Calculated properties

Calculations on hexagonal CW [P-6m2] with r2SCAN meta-GGA yield a mean density of states in a window of roughly ±0.2 eV centred on E_F of 0.151 states/eV per atom and an average band velocity magnitude at E_F of 5.427 10⁵ m/s.